formula & space group & case & functional & remark & result \\
\hline
MoSi2 & I4/mmm & free-standing 0.47 nm diameter [110] nanowire, 6 atoms per repeat, as Mo2Si4 & PBEsol on rescaled r²SCAN geometries & this method missed its lab check on elements' work functions; partly reconstructed from the ideal cut & work function 4.49 eV \\
Sc/Si-terminated ScSi(010) surface with a layer of adsorbed NH (lattice parameters c < a < b) & - & 1.16 nm² surface supercell & rev-vdW-DF2 & lies above a mixture of thinner and denser layers in rev-vdW-DF2 & work function (6.9 per nm²) 2.42 eV; mean Bader charge per adsorbate (6.9 per nm²) -1.43 e; work function (12.0 per nm²) 2.33 eV; mean Bader charge per adsorbate (12.0 per nm²) -1.38 e \\
orthorhombic TiSi$_2$ & Fddd & isolated 1.7 nm thick (001) slab, 8-atomic-layer slab with an ordered overlayer of 5.1 O atoms per nm² adsorbed on its upper surface, axes chosen so that a < b < c & r²SCAN & this method missed its lab check on elements' work functions & work function (mean of the top and bottom faces) 3.76 eV \\
CH$_3$ overlayer on Rh(111) & - & 1.01 nm² surface supercell & rev-vdW-DF2 & a forced packing, past saturation & work function (10.9 per nm²) 4.52 eV; mean Bader charge per adsorbate (10.9 per nm²) -0.17 e; work function (11.9 per nm²) 4.26 eV; mean Bader charge per adsorbate (11.9 per nm²) -0.16 e \\